crystal	symmetry	case	theory	remark	result	expt.
InGaZnO$_4$ (IGZO)	R3m	neutral missing O atom (VO) (next to 1 Ga and 3 In), 28-atom cell	HSE06@PBE	-	theoretical occupied-unoccupied gap 1.173 eV	-
CuO (cupric oxide)	-	Bi at the Cu position (BiCu) in a sheet, 25% Bi	GGA-PBEsol	doubtful	electron work function 4.54 eV	-
ordered SnS$_{1.5}$Se$_{0.5}$	C2/m	freestanding sheet, 1 layer	r²SCAN+D3(BJ)	-	avg. NN distance r$_{NN}$ 2.587 Å; vertical distance between the top and bottom atoms 3.261 Å; cell length a 3.701 Å; lattice parameter b 12.79 Å	-
GeSi$_2$(100)	C2/m	11.7 Å film, hydrogen-capped	HSE	-	E$_{vac}$ − E$_{CBM}$ 3.33 eV	-
PTeAsSe$_2$	Cm	-	HSE06@PBE	doubtful: the step to a band edge, which was taken from another method's bands, may not hold here	theoretical VBM–CBM gap 0.46 eV	-
InAlO$_3$	P1	neutral antisite In on the Al sublattice (InAl) (6-fold site), 30-atom cell	r²SCAN	-	mean outward displacement of first-shell atoms from the defect site 0.198 Å; largest host-atom relaxation distance 0.315 Å	-
RhCo(100)	C2/m	8.3 Å film	GGA-PBEsol	-	avg. NN distance r$_{NN}$ 2.469 Å; film thickness t from the outermost nuclear positions 6.309 Å; min. internuclear distance 2.421 Å	-
Hf$_3$S$_5$Te	-	Bi at the Te position (BiTe) in a sheet, 1 in 4	HSE	-	VBM depth below vacuum 5.47 eV	-
A-type yttria	P$\bar{3}$m1	Sc at the Y position (ScY), 1 in 18	r²SCAN	-	energy of substitution 0.37 eV	-
PbZrBr6	P312	sheet, 2 layers	rev-vdW-DF2	-	E$_{vac}$ − E$_{CBM}$ 4.43 eV	-
low cristobalite (silica)	-	-	HSE	-	theoretical VBM–CBM gap 7.31 eV	SiO2 (amorphous, fused silica): band gap = 9.0 eV (298 K)
RuCo$_2$	P$\bar{3}$m1	-	SevenNet-l3i5 (machine-learned potential)	not the ground state	formation energy from the elements 0.12 eV atom⁻¹	-